Simulation summary

compound, symmetry, case, method, remark, result
Fe2Co3Ge, P-3m1, -, MVS, -, electronic density of states near the Fermi level (within about 0.2 eV) 0.250 states/eV per atom; spin polarization ratio near the Fermi energy 11.80 %; largest single-site spin moment (m_max) 3.087 μ_B
tetragonal CoFe₂ (110) surface, I4/mmm, t_film = 5.9 Å, HSE12s, "doubtful: the cells may be in different spin or electronic states, so their differences needn't come from the stated change", electronic density of states near the Fermi level (within about 0.2 eV) 0.262 states/eV per atom; spin polarization ratio near the Fermi energy 0.84 %; largest single-site spin moment (m_max) 3.375 μ_B
monoclinic Cu₂Y₃Zn₄ (110) surface, C2/m, t_film = 7.9 Å, GGA-PBEsol, -, electronic density of states near the Fermi level (within about 0.2 eV) 0.878 states/eV per atom
Au2In3, P63/mmc, "(0001) surface, 6.6 Å film", mBEEF, -, electronic density of states near the Fermi level (within about 0.2 eV) 0.324 states/eV per atom
tetragonal ordered Nb₂W₂.₅Mo₀.₅, P4/mmm, -, AM05, -, electronic density of states near the Fermi level (within about 0.2 eV) 0.506 states/eV per atom
orthorhombic Cr₄N (010) surface, Fdd2, t_film = 9.2 Å, GAM, -, electronic density of states near the Fermi level (within about 0.2 eV) 1.077 states/eV per atom
Au₂Ga₂ScY, -, "(11-20) film, ≈9 Å thick, Au → Cu substitution at the outermost Au sites", GGA-PBEsol, -, electronic density of states near the Fermi level (within about 0.2 eV) 0.689 states/eV per atom
monoclinic BCaIr (100) surface, C2/m, t_film = 10.4 Å, TASK, -, electronic density of states near the Fermi level (within about 0.2 eV) 0.265 states/eV per atom
Heusler GaRu₂V (110) surface, -, t_film = 8.4 Å, HSE06, -, electronic density of states near the Fermi level (within about 0.2 eV) 0.444 states/eV per atom
tetragonal Cu₂Ni₅Ti (100) surface, I4/mmm, t_film = 3.6 Å, r2SCAN+rVV10, -, electronic density of states near the Fermi level (within about 0.2 eV) 0.997 states/eV per atom
ZrAl2Si, I4/mmm, -, HSE06, -, electronic density of states near the Fermi level (within about 0.2 eV) 0.304 states/eV per atom; avg. Fermi velocity vF 7.008 10⁵ m/s
tetragonal Al₈Ru, I4/mmm, -, GGA-PBEsol, -, electronic density of states near the Fermi level (within about 0.2 eV) 0.431 states/eV per atom
IrPt₂, -, "(10-10) film, approximately 12 Å thick, {211} in cubic notation, with silver replacing the outermost platinum", LDA, -, electronic density of states near the Fermi level (within about 0.2 eV) 1.248 states/eV per atom
orthorhombic Ge₆MoV₂, C222, -, BLYP, -, electronic density of states near the Fermi level (within about 0.2 eV) 0.524 states/eV per atom
tetragonal AsSTh (100) surface, P4/nmm, t_film = 6.0 Å, TM, -, electronic density of states near the Fermi level (within about 0.2 eV) 0.394 states/eV per atom
tetragonal NbRh₂Zn (100) surface, I4/mmm, t_film = 6.1 Å, r²SCAN, -, electronic density of states near the Fermi level (within about 0.2 eV) 0.989 states/eV per atom
tetragonal CaPRu, P4/nmm, -, HSE06, -, electronic density of states near the Fermi level (within about 0.2 eV) 0.545 states/eV per atom
tetragonal Au₂CaMg₄ (001) surface, P4₂/mnm, t_film = 11.1 Å, GGA-PBEsol, doubtful, electronic density of states near the Fermi level (within about 0.2 eV) 0.467 states/eV per atom
tetragonal MoRuV (100) surface, P4/nmm, t_film = 12.1 Å, r2SCAN+SOC, -, electronic density of states near the Fermi level (within about 0.2 eV) 0.889 states/eV per atom
ZrRhGa, P-62m, -, r2SCAN+SOC, -, electronic density of states near the Fermi level (within about 0.2 eV) 0.566 states/eV per atom
hexagonal Al₃PdSc₃Si₂ (101̄0) surface, P6̄2m, t_film = 17.1 Å, HSE06, -, electronic density of states near the Fermi level (within about 0.2 eV) 0.278 states/eV per atom
MgY2, Cmcm, "(001) surface, 13.5 Å film", GGA-PBEsol, -, electronic density of states near the Fermi level (within about 0.2 eV) 1.321 states/eV per atom
tetragonal C₃HfTi₂ (100) surface, I4/mmm, t_film = 9.4 Å, HSEsol, -, electronic density of states near the Fermi level (within about 0.2 eV) 0.229 states/eV per atom
rhombohedral molybdenum sesquioxide, R3̄c, -, GGA-PBEsol, -, electronic density of states near the Fermi level (within about 0.2 eV) 0.154 states/eV per atom